Calculated properties

- ordered Zr2Ge0.5Si0.5 (space group P4/mcc, tetragonal), (101) surface, film thickness 6.2 Å: r2SCAN+SOC workfunction 3.2 eV
- Ir6Al2B, (111) slab, about 9 Å thick, orientation given in the ordered crystal's axes, with indium in place of the outermost aluminum: MS-PBEl workfunction 5.1 eV
- ScTiCu4Al2 (space group I41/amd), (110) surface, 8.6 Å film: r2SCAN meta-GGA workfunction 4.2 eV
- Ca5Pb3 (space group P63/mcm), (10-11) surface, 10.4 Å film: DFT (PBEsol) workfunction 2.9 eV
- Zr3Au (space group P4/mmm), (110) surface, 11.3 Å film: HSE06 hybrid DFT workfunction 3.8 eV
- Rh8Sn (space group I4/mmm, tetragonal), (001) surface, film thickness 3.8 Å: HSEsol workfunction 5.1 eV
- SrRuNiSi2 (space group I-4m2, tetragonal), (100) surface, film thickness 6.0 Å: r2SCAN meta-GGA workfunction 3.8 eV
- La6P5S (space group C2/m, monoclinic), (010) surface, film thickness 18.9 Å: optB88-vdW workfunction 2.9 eV
- TaNiAl2 (space group P4/mmm, tetragonal), (110) surface, film thickness 10.0 Å: HSE03+SOC workfunction 4.4 eV
- W4Mo4Cr (space group Fmmm, orthorhombic), (100) surface, film thickness 8.8 Å: DFT (PBEsol) workfunction 4.8 eV
- Y2ScCu3 (space group P4/mmm, tetragonal), (101) surface, film thickness 12.7 Å: HSE06 hybrid DFT workfunction 3.3 eV
- Mg4La2PtAg (space group Amm2, orthorhombic), (010) surface, film thickness 11.0 Å: DFT (PBEsol) workfunction 3.3 eV
- CoPtGe4 (space group R-3m, rhombohedral), (11-20) surface, film thickness 6.1 Å: r2SCAN meta-GGA workfunction 4.8 eV
- MgHf5Ir6 (space group Immm, orthorhombic), (001) surface, film thickness 13.0 Å: DFT (PBEsol) workfunction 4.5 eV
- MgZr, (001) slab, around 10 Å thick, {100} surface in the parent cubic setting, substitutional Zn on the outermost Mg sites: DFT-LDA workfunction 4.1 eV
- In6AsSb5 (space group Amm2), (010) surface, 8.9 Å film: DFT (PBEsol) workfunction 4.4 eV
- La3IrSn3Ge2 (space group P-62m), (10-10) surface, 6.6 Å film: r2SCAN meta-GGA workfunction 2.5 eV
- Mg8Pt2Ni (space group C2/m), (110) surface, 8.5 Å film: SOGGA workfunction 3.5 eV
- Sc3Zn4Si2 (space group P-62m, hexagonal), (10-10) surface, film thickness 22.2 Å: DFT (PBEsol) workfunction 3.4 eV
- ScPdAg (space group Cmcm), (010) surface, 13.7 Å film: r2SCAN+SOC workfunction 4.1 eV
- Y2Ni2Sn (space group Immm, orthorhombic), (010) surface, film thickness 5.6 Å: HSE06 hybrid DFT workfunction 3.6 eV
- VMo (space group P4/nmm, tetragonal), (110) surface, film thickness 10.8 Å: r2SCAN+D3(BJ)+SOC workfunction 4.7 eV
- YCu4Zn2 (space group I4/mmm, tetragonal), (101) surface, film thickness 11.6 Å: r2SCAN+SOC workfunction 4.6 eV
- AgZnGa (space group P3m1, trigonal), (11-20) surface, film thickness 4.4 Å: r2SCAN+D3(BJ)-ATM workfunction 4.4 eV
- Hf2Co6B, (111) slab, about 9 Å thick, orientation given in the ordered crystal's axes, with iridium in place of the outermost cobalt: DFT (PBEsol) workfunction 5.3 eV
- Y8Ti, (100) slab, thickness ≈ 10 Å, indexed as {110} in the underlying cubic cell: HSE06 hybrid DFT workfunction 3.1 eV
- Rb2NaHgF6 (space group I4/m, tetragonal), (100) surface, film thickness 12.3 Å: vdW-DF3-opt2 workfunction 7.4 eV
- Y6GaTe5 (space group C2/m, monoclinic), (010) surface, film thickness 12.8 Å: HSE06 hybrid DFT workfunction 2.8 eV
- Ti4Fe2As3, (010) slab, ~11 Å thick ({10-10} of the parent hexagonal lattice), outermost Ti replaced by Hf: r2SCAN meta-GGA workfunction 3.8 eV
- Y5CuIn4 (space group P4/mmm, tetragonal), (110) surface, film thickness 9.9 Å: WC workfunction 3.0 eV
- AuIn8 (space group I4/mmm), (100) surface, 19.6 Å film: HSE06 hybrid DFT workfunction 3.8 eV
- C40 VSi2 (space group P6222), (11-20) surface, 5.3 Å film: r2SCAN+D3(BJ) workfunction 4.4 eV [observed: VSi2 (P6222): work function = 3.2 eV (298 K)]